With GGA-PBEsol, we obtain for tetragonal CaAgSn2 (space group P4/nmm, No. 129) a density of 6.715 g/cm³, a mean distance to the nearest neighbour of 3.024 Å, a lattice constant a of 4.493 Å, a lattice constant c of 9.441 Å and a mean distance from the Sn site to its first shell of neighbours of 3.261 Å.
With GGA-PBEsol, we obtain for tetragonal TiMnRu2 (space group P4/mmm, No. 123) a density of 9.412 g/cm³, a mean distance to the nearest neighbour of 2.595 Å, a lattice constant a of 4.210 Å, a lattice constant c of 3.036 Å and a mean distance from the Ru site to its 14 nearest neighbours of 2.767 Å.
With r²SCAN, we obtain for inverse perovskite Ti3InN (-0.8% uniaxial strain along [001]) a density of 6.144 g/cm³, a mean distance to the nearest neighbour of 2.264 Å, a shortest distance from In to its first shell of neighbours of 2.957 Å, a longest distance from In to its first shell of neighbours of 2.977 Å and a mean transverse strain of 0.531 %. Experimentally, unstrained Ti3InN (cubic, Pm-3m) has a density of 6.15 g/cm³ (X-ray density).
With r²SCAN, we obtain for rhombohedral CuCo4NiGa2 (space group R-3m, No. 166) a density of 9.120 g/cm³, a mean distance to the nearest neighbour of 2.438 Å, a lattice constant a of 4.001 Å, a lattice constant c of 19.60 Å and a mean distance from the Cu site to its 8 nearest neighbours of 2.452 Å.
With HSE06, we obtain for cubic InBr (space group Pm-3m, No. 221) a density of 5.082 g/cm³, a mean distance to the nearest neighbour of 3.457 Å, a lattice constant a of 3.992 Å and a mean distance from the In site to its 8 nearest neighbours of 3.457 Å. Experiment gives InBr (orthorhombic, Cmcm) a density of 4.96 g/cm³ (298 K).
With GGA-PBEsol, we obtain for trigonal InMnGaCl6 (space group P312, No. 149) a density of 3.141 g/cm³, a mean distance to the nearest neighbour of 2.472 Å, a lattice constant a of 6.324 Å, a lattice constant c of 6.902 Å and a mean distance from the Cl site to its 2 nearest neighbours of 2.434 Å.
Calculations on monoclinic Fr3CuAg2Bi2 (space group C2/m, No. 12) (C2/m order with 33% unlike pairs) with GGA-PBEsol yield a density of 7.566 g/cm³, a mean distance to the nearest neighbour of 3.144 Å, a lattice constant a of 11.54 Å, a lattice constant b of 6.744 Å, a lattice constant c of 15.98 Å and a β of the conventional cell of 105.3 °.
With GGA-PBEsol, we obtain for tetragonal CuAsSe4 (space group I41md, No. 109) a density of 5.761 g/cm³, a mean distance to the nearest neighbour of 2.412 Å, a lattice constant a of 8.444 Å, a lattice constant c of 7.348 Å and a shortest distance from Cu to another atom of 2.386 Å.
Calculations on tetragonal Ba4SbTe2F (space group I4/mmm, No. 139) with r²SCAN yield a density of 4.798 g/cm³, a mean distance to the nearest neighbour of 3.386 Å, a lattice constant a of 6.922 Å, a lattice constant c of 13.66 Å and a mean distance from the F site to its 6 nearest neighbours of 3.415 Å.
Calculations on trigonal Ge2Sn3S6Se4 (space group P3m1, No. 156) with r²SCAN+D3(BJ) yield a density of 4.885 g/cm³, a mean distance to the nearest neighbour of 2.555 Å, a lattice constant a of 3.633 Å and a mean distance from the Ge site to its 6 nearest neighbours of 2.522 Å.
Calculations on Re13Fe3 (space group Amm2) with GGA-PBEsol yield a density of 19.39 g/cm³, a mean distance to the nearest neighbour of 2.630 Å, a lattice constant a of 7.618 Å, a lattice constant b of 7.618 Å, a lattice constant c of 7.641 Å and a mean distance from the Re site to its 12 nearest neighbours of 2.703 Å.
Calculations on Cu4Zn2SiGeSe4Te4 (space group Amm2) with r²SCAN yield a density of 5.639 g/cm³, a mean distance to the nearest neighbour of 2.445 Å, a lattice constant a of 8.138 Å, a lattice constant b of 8.248 Å, a lattice constant c of 11.51 Å and a mean distance from the Se site to its 4 nearest neighbours of 2.442 Å.
With GGA-PBEsol, we obtain for tetragonal AuAlSe2 (space group I-42d, No. 122) a density of 6.648 g/cm³, a mean distance to the nearest neighbour of 2.455 Å, a lattice constant a of 5.833 Å, a lattice constant c of 11.21 Å and a mean distance from the Au site to its 4 nearest neighbours of 2.579 Å.
With r²SCAN, we obtain for TiSnO4 (space group I-4m2) a density of 5.032 g/cm³, a mean distance to the nearest neighbour of 1.989 Å, a lattice constant a of 3.861 Å, a lattice constant c of 10.21 Å and a mean distance from the Sn site to its 6 nearest neighbours of 2.046 Å.
Calculations on hexagonal CaGaIn (space group P63/mmc, No. 194) with GGA-PBEsol yield a density of 5.312 g/cm³, a mean distance to the nearest neighbour of 2.883 Å, a lattice constant a of 4.692 Å, a lattice constant c of 14.73 Å and a mean distance from the In site to its 3 nearest neighbours of 2.718 Å.
Calculations on orthorhombic LiC2N3 (space group Cmcm, No. 63) with r²SCAN+D3(BJ) yield a density of 1.845 g/cm³, a mean distance to the nearest neighbour of 1.358 Å, a lattice constant a of 3.403 Å, a lattice constant b of 5.543 Å, a lattice constant c of 13.93 Å and a mean distance from the Li site to its 2 nearest neighbours of 2.174 Å.